Calculated properties

In2PSb (R3m, #160)
functional: LDA (VWN)
remark: doubtful
DOS near EF (about ±0.2 eV): 0.072 states/eV per atom

L12 Fe3Ge
functional: r2SCAN
bulk modulus B0: 161 GPa

BaMg3Al2Nb2O12 (I4mm, #107)
functional: SevenNet-l3i5 (machine-learned potential)
ΔHf: -2.56 eV atom⁻¹

Hf2Ta3V2C7 (hafnium tantalum vanadium carbide) (R3m, #160), -1.2% (0001) biaxial strain
functional: MACE-MPA-0 (machine-learned potential)
volume: 10.8 Å3/atom

LaYO3 (lanthanum yttrium oxide) (Cm, #8), +1% (001) biaxial strain
functional: LDA
remark: doubtful: the differences between the cells may be largely numerical noise or rounding
conduction-band effective mass: 1.08 m0

YVS6, sheet, +1.2% biaxial strain in its plane
functional: PBEsol
remark: doubtful
E(ε) − E(0): 1.227 meV/atom
avg. in-plane σ2D (tension > 0): 1.091 N/m

intermetallic AgCuNiSn (F-43m, #216), +0.5% (001) biaxial strain
functional: PBE
DOS near EF (about ±0.2 eV): 0.417 states/eV per atom
mean Fermi velocity ⟨vF⟩: 8.008 10⁵ m/s
E(ε) − E(0): 0.034 meV/atom

Hg4SSe3 (P3m1, #156), +2.4% (0001) biaxial strain
functional: AM05
volume: 28.5 Å3/atom

Nb2ZrPdSi4 (niobium zirconium palladium silicide) (Pm, #6)
functional: PBEsol
mass density: 6.541 g/cm3
average distance from each atom to its closest neighbor: 2.487 Å
lattice constant a: 4.973 Å
unit-cell edge length b: 3.678 Å
unit cell dimension c: 6.885 Å
conventional unit-cell parameter β: 91.88 °

orthorhombic Cu2GeSe3 (Imm2)
functional: LDA
DOS near EF (about ±0.4 eV): 0.192 states/eV per atom

HfGeSiO6 (P2)
functional: MACE-MPA-0 (machine-learned potential)
volume: 18.3 Å3/atom

InGa5As5Sb (P3m1, #156)
functional: GFN1-xTB (tight binding)
remark: without LO-TO splitting
ω_max(Γ): 256 cm⁻¹

Sr2HfTiO6 (strontium hafnium titanium oxide) (Amm2, #38), initial space group Amm2
functional: LDA
conduction-band effective mass: 2.59 m0

intermetallic IrNiCu2Al4 (Pmmm, #47)
functional: PET-OMat-S (machine-learned potential)
bulk modulus B0: 148 GPa

K5NaTe3 (P-62m)
functional: SevenNet-0 (machine-learned potential)
remark: without LO-TO splitting
ω_max(Γ): 190 cm⁻¹

InScN2 (indium scandium nitride) (P3m1, #156), -1% uniaxial strain parallel to [1-100]
functional: MACE-MPA-0+D3(BJ) (machine-learned potential)
volume: 14.8 Å3/atom